bare TiN(100), reaction Mo(NtBu)2(NMe2)2 → Mo(NtBu)2(NMe2)* + NMe2* (Mo(NtBu)2(NMe2)2 = bis(tert-butylimido)bis(dimethylamido)molybdenum) at a full inhibitor layer of acetylacetone (enol) (bound by Hacac → C5H7O2* + ½ H2; 3.4 per nm²), less one molecule per cell,, 1.78 nm² cell, gas at 10 Pa; transition-state theory on r2SCAN+rVV10 (remark: not checked against measurements; a product has no bond to the surface, and might desorb; an unconfirmed saddle; with estimated vibrations); common logarithm of the net per-site reaction rate in s⁻¹ at 150 °C, competition from other reactions ignored: -26.7; common logarithm of the net per-site reaction rate in s⁻¹ at 250 °C, competition from other reactions ignored: -23.0; common logarithm of the net per-site reaction rate in s⁻¹ at 350 °C, competition from other reactions ignored: -20.4
InHF + H⁻ channel of DEA to gaseous InH2F; ωB97M-V//ωB97X-D3(BJ) (remark: not checked against measurements); 0 K thermochemical threshold energy: 2.20 eV
non-crystalline InGaZnO4 formed by cooling at 3 kelvin per picosecond, Ga atom (bonded to 4 O; to 5 O without the defect; 2.45 Å from the defect) at an O vacancy (charge 0; the missing O was bonded to 2 Ga and 2 Zn; nearest metals Ga at 1.5 Å, Zn at 1.8 Å, Zn at 1.9 Å, Ga at 2.4 Å and Zn at 3.5 Å); r2SCAN (remark: not checked against measurements; a learned potential made the glass; with the core hole its sign may differ); initial-state contribution to the Ga 1s binding energy shift from the average over Ga atoms in the defect-free film: -0.02 eV; initial-state ΔBE(Ga 1s) vs. the same atom without the defect: 0.06 eV
tetragonal (P42/nmc) ZrO2 with Ca on 3.12% of the cation sites and compensating vacancies on 1.56% of the O sites, clamped to the polar phase's (111) plane at -2% biaxial strain, in its own lowest orientation, one quasi-random Zr31CaO63 cell; LDA (remark: the same calculation in r2SCAN+rVV10 missed its lab check); ΔE vs. polar Pca21 film: -26.5 meV per formula unit
gaseous BMe2(OMe), name: methoxydimethylborane; ωB97M-V without VV10//ωB97X-D3(BJ) (remark: not checked against measurements); mean static electronic polarizability volume α′: 8.61 Å³
a-GaZnO (Ga:Zn = 2:1), O atom (bonded to 2 Ga and 2 Zn at 1.90 to 2.16 Å), pristine, quenched model 1; LAK on r2SCAN geometries (remark: such values missed their lab check; a learned potential made the glass); C_Q(¹⁷O): 4.10 MHz
the gas-phase dissociative ionization e⁻ + ZnMe2(NHMe2) → ZnMe2 + HNMe2⁺ + 2 e⁻; r2SCAN-D4//ωB97X-D3(BJ) (remark: not checked against measurements); 0 K thermochemical threshold energy: 8.35 eV
F on O's site in amorphous In-Ga-Zn oxide (In:Ga:Zn = 3:2:1), at an O site originally bonded to Ga at 1.85 Å, Ga at 1.88 Å, In at 2.20 Å; HISS (remark: a learned potential made the glass; not checked against measurements; one site in one model); ΔE_rxn of O vacancy filling (½F2 reference, charge 0 → +1, EF = EC, negative when favored): -4.83 eV; ΔE_rxn of O vacancy filling (½F2 reference, charge +2 → +1, EF = EC, negative when favored): -4.88 eV
Cl2 adsorbed on Si(100)-(2×1) with one OH and one H per dimer, all OH on the same side of the row, coverage 0.85 per nm², reacted: split into 2 × Cl (on Si), 1 Cl-Cl bond opened; RPBE-D3//r2SCAN+rVV10 (remark: not checked against measurements; other products may be lower); reactive chemisorption energy, gas-phase reference (negative = exothermic): -3.44 eV
substitutional Cu at a top-layer Si site of the Si-terminated tetragonal WSi2(112) surface; r2SCAN+rVV10 on rescaled rev-vdW-DF2 geometries (remark: the same calculation in rev-vdW-DF2 missed its lab check on pure metals); Cu_Si defect formation energy with chemical potentials from solid Cu and solid Si: 0.67 eV; energy of segregation from the corresponding site 4.4 Å deep to this site (negative if favorable): -0.95 eV
CC(O)CC(C)O(a) → CC(O)CCO(a) + C(a) on the molybdenum (321) surface; optB88-vdW//rev-vdW-DF2 (remark: not checked against measurements); energy change of the surface reaction, each species adsorbed on its own: -0.05 eV
SiO2/Si(001) (model 2), Si dangling bond (backed by three Si, a centre of the Pb family) near the interface, z = 1.3 Å into Si, with z = 0 at interface 2; HSE06 (remark: one site in one model); net spin moment of the cell at charge +1: 0.00 μB; shortest bond length of the Si atom, to Si, charge state +1: 2.271 Å; intrinsic atomic orbital (IAO) partial charge of Si in charge state +1: 0.20 e
Nb(NH2)2 + O⁻ channel of DEA to gaseous NbO(NH2)2; B2GP-PLYP-D3(BJ)//ωB97X-D3(BJ) (remark: not checked against measurements); 0 K thermochemical threshold energy: 6.64 eV
AlN(10-10) (clean surface), surface Al atom (bonded to 3 N, and to O of the adsorbate; 0.1 Å above the adsorbate-free surface's top heavy atom) beside the adsorbed product of the step MoO2Cl2 → MoO2Cl* + Cl*, θ = 1.08 nm⁻²; r2SCAN ΔSCF on r2SCAN+rVV10 geometries (remark: its lab check passed, but had no case like this; the product may have lower forms); Al 2p3/2 core-level shift with respect to the substrate line: 0.83 eV; initial-state term of ΔEB(Al 2p3/2) relative to the substrate line: 0.61 eV; final-state term of ΔEB(Al 2p3/2) relative to the substrate peak: 0.22 eV
reaction RuF2(CO)4(g) → RuF2(CO)3(g) + CO(g); ωB97M-V//ωB97X-D3(BJ) (remark: not checked against measurements); dissociation energy at 0 K: 1.01 eV
Rh(CH3CH(CH2)CH3)(CO)2(ad) → Rh(CO)2(ad) + CH3CH(CH2)CH3(ad) on RhAl(110) (Al/Rh termination); optB88-vdW//rev-vdW-DF2 (remark: this method puts whole depositions too far uphill); energy change of the surface reaction, each species adsorbed on its own: -0.19 eV
gas-phase dissociative ionization e⁻ + ZnMe(NEtMe) → Zn(NEtMe)⁺ + CH3 + 2 e⁻; ωB97M-V//ωB97X-D3(BJ) (remark: not checked against measurements); 0 K thermochemical threshold energy: 10.48 eV
amorphous In-Ga-Zn oxide (In:Ga:Zn = 4:2:3), Zn atom (bonded to 5 O; 2.64 Å from the defect) at interstitial H (charge +1; as a hydroxyl; nearest metals Zn at 2.3 Å, In at 2.6 Å, In at 2.6 Å, Zn at 2.6 Å and In at 3.0 Å); r2SCAN (remark: not checked against measurements; a learned potential made the glass; the structure isn't a minimum in HSE06; includes a lasting rearrangement of the glass; without the cell's charged background, about 0.2 eV higher per unit of positive charge; with the core hole its sign may differ); initial-state contribution to the Zn 1s binding energy shift from the average over Zn atoms in the defect-free film: -0.06 eV; initial-state ΔBE(Zn 1s) vs. the same atom without the defect: -0.05 eV
rutile titanium(IV) oxide, H interstitial defect, charge 0, spin 1/2, about C1 symmetry, nucleus: Ti with 6 O at 1.88 to 2.02 Å, 2.83 Å from the atom with the most spin; PBEsol on HSE06 geometries (remark: not checked against measurements); ⁴⁷Ti quadrupolar coupling constant: 23.1 MHz
monoclinic β-Ga2O3 (C2/m) with 4.17% of the Ga atoms replaced by Hf (1.6×10²¹ cm⁻³), ordered neutral dopants, site CN = 6 (O neighbors), undoped-host lattice (r2SCAN), site sym. m, w/o SOC; TASK on r2SCAN geometries (remark: the same calculation in HSE06 missed its lab check); conductivity effective mass along a for the undoped host with rigid bands filled to the same electron concentration: 0.517 m_e; b-axis optical effective mass of the pure host with the Fermi level rigidly shifted to give the same electron density: 0.482 m_e; optical mass for E ⊥ ab in the rigid-band model of the undoped crystal at matched electron density: 0.480 m_e
SiClF3 surface species on a NbSi2(10-12) slab with silicon termination; detailed balance with unit sticking on optB88-vdW//rev-vdW-DF2 (remark: the same calculation in rev-vdW-DF2 missed its lab check on binding energies); lg(k_des/s⁻¹) at T = 200 °C: 12.4; lg(k_des/s⁻¹) at T = 300 °C: 12.8; lg(k_des/s⁻¹) at T = 400 °C: 13.1
otherwise H-covered Ge(001)-2×1, reaction Cl* + H* → HCl(g) (recombinative desorption) at the two atoms of one dimer (Ge-Cl and Sn-H), 2.56 nm² cell; HSE06-D3(BJ)//r2SCAN+rVV10 (remark: r2SCAN+rVV10 missed its lab check on barriers); ΔE‡: 1.62 eV; reverse barrier from the adsorbed products: 0.23 eV; energetic span of the reaction path, desorption included (largest rise from any state to a later one): 1.71 eV
Al(Me-amd)Cl2 adsorption on the Al/Ni-terminated (110) surface of NiAl, Me-amd: N,N'-dimethylacetamidinate; optB88-vdW//rev-vdW-DF2 (remark: the same calculation in rev-vdW-DF2 missed its lab check on binding energies); harmonic ΔG_ads at 200 °C, 10 Pa: -0.10 eV; harmonic ΔG_ads at 300 °C, 10 Pa: 0.21 eV; harmonic ΔG_ads at 400 °C, 10 Pa: 0.52 eV
monoclinic HfO2 (P21/c), F on O's site next to a vacancy of O, on the O site with 4 Hf neighbours at a mean 2.20 Å and the O site with 3 Hf neighbours at a mean 2.08 Å, net spin 0 μB at charge +1 and 1 μB at charge 0; HISS (remark: such values missed their lab check); vertical photoionisation energy for electron release from charge state 0: 1.79 eV